Computed values

Q: What does HISS+SOC give for VNbC (vanadium niobium carbide) (space group R3m, no. 160)?
A: The calculated band gap is 0.0 eV.